When RhCo2NiAg2 in P1 is calculated with HSE12s (remark: doubtful: it includes the strain energy of another functional's geometry), the energy of mixing from RhCo3Ag2 and RhNi3Ag2 in the Cm structure is -4.220 meV/atom. When Fe_V (6-fold site) in V₇Ni₆ in R3̄m (1 out of 28) is calculated with DFT-HSE06, the substitution energy is 1.65 eV. We ran DFT-PBEsol on the (101) face of RhNi₄ in I4/m (film 9.0 angstroms in thickness) and found that its work function is 4.82 eV. We ran MS-PBEl on the (100) face of ordered Zr₀.₅Ti₀.₅Sb in P2₁ (film 11.0 angstroms in thickness) (remark: doubtful: it includes the strain energy of another functional's geometry) and found that its surface energy is 1.21 J/m2. When a neutral Cu vacancy (site 1 of 2) in TaRhCu2 in I-4m2 (36-atom cell, from the pure elements) is calculated with DFT-r2SCAN, the defect formation energy is 0.87 eV. We ran DFT-r2SCAN on ZrPtGa in P6̄2m and found that its energy of formation is -1.08 eV/atom. We ran v2-sregTM on Ti₆AlAs₂ in P6̄2m and found that its density of states within about 0.4 eV of the Fermi level is 0.597 states/eV per atom. When the (110) face of ordered PbSe₀.₇₅Te₀.₂₅ in P4/mmm (film 15.5 angstroms in thickness) is calculated with DFT-HSE06, the surface energy is 0.18 J/m2. We ran vdW-DF-cx on ordered BaSb₀.₇₅As₀.₂₅ in P1 (remark: doubtful: it includes the strain energy of another functional's geometry) and found that its energy of mixing from BaSb and BaAs in the C2/m structure is 14.88 meV/atom. When the (101) face of FeRh₃Al₂ in P4/mmm (film 8.4 angstroms in thickness) is calculated with DFT-r2SCAN, the surface energy is 2.53 J/m2. We ran r2SCAN+SOC on the (100) face of WPt₅ in Cmmm (film 5.8 angstroms in thickness) and found that its density of states within about 0.2 eV of the Fermi level is 0.877 states/eV per atom. When Pb_As in PdAsO₄ in I4₁md (1 out of 6) is calculated with DFT-HSE06, the substitution energy is 0.84 eV. We ran r2SCAN+SOC on neutral Sn_Zn in a sheet of SnZnSeTe (relative to the pure elements, supercell of 36 atoms) (remark: doubtful: it includes the strain energy of another functional's geometry) and found that its defect formation energy is 1.14 eV. When Sn_Ge in Sr₂AlGeAs in P1̄ (1 out of 6) is calculated with DFT-HSE06, the substitution energy is -0.15 eV. We ran rVV10 on a nanosheet of SnH₂F₂ in P2₁ (2-layer slab) and found that its height between the outermost atoms is 12.38 Å and its mean spacing of the layers is 5.739 Å. When CaMnCl₆ in C2 is calculated with rVV10, the largest spin moment on one atom is 2.791 μB. We ran PET-OMAD-S (machine-learned potential) on the (001) surface of Sc3Se2S2 in C2/m (19.1 Å film) and found that its surface energy is 0.49 J/m2. When the (010) face of Ba₃Pd₂Cu₂ in C2/m (film 4.4 angstroms in thickness) is calculated with DFT-HSE06, the density of states within about 0.2 eV of the Fermi level is 0.457 states/eV per atom. When a neutral Ir vacancy (11-fold site) in ZrIr in P21/m (32-atom cell) is calculated with DFT-PBEsol, the density of states within about 0.4 eV of the Fermi level is 0.515 states/eV per atom. We ran HISS on VN in I4₁md and found that its calculated widest gap near the Fermi level is 0.561 eV and its calculated gap between filled and empty levels is 0.561 eV. In experiments on VN (NaCl type, Fm-3m), the band gap is 0 eV (a metal, no gap). We ran DFT-PBEsol on K2MnI5Cl in I4mm and found that its energy of formation is -1.06 eV/atom. We ran DFT-PBEsol on Lu₄Al₃GaC₄ in Cm and found that its energy of formation is -0.47 eV/atom. We ran DFT-HSE06 on the (100) face of K₂PtSb₂ in Cmcm (film 6.9 angstroms in thickness) and found that its ionization energy is 3.14 eV. We ran SevenNet-l3i5 (machine-learned potential) on Ga substituting for Al (next to 8 Al, 1 Cu, 2 Ti and 1 W) in Ti2WCuAl8 in Amm2 (1 in 24) and found that its substitution energy is 0.06 eV.